formula	space group	theory	result
wurtzite BeO	-	at 0 K, r²SCAN	largest component of the clamped Pockels tensor 1.35 pm/V; clamped (n³r)_max 7.0 pm/V; max. n³r^S/ε (ε parallel to the field) 0.93 pm/V
LuGaF6	No. 132	r²SCAN, of the electrons alone, at long wavelengths	refractive index n 1.563; optical birefringence 0.019